First-principles data

ordered Sn$_{0.5}$Ge$_{0.5}$O$_2$ (Cmmm), uniaxial strain ε = +0.5% along [100] | AM05 | volume: 11 Å^3/atom
ordered In$_{0.5}$Ga$_{0.25}$Al$_{0.25}$P (P1), P1 site ordering, fraction of unlike pairs = 58% | PBE+D3(BJ) | volume: 23 Å^3/atom